First-principles data

According to vdW-DF-C09, AsSeCl (P3m1) (+1.5% biaxial strain in the (0001) plane) has a calculated bandgap of 0.94 eV.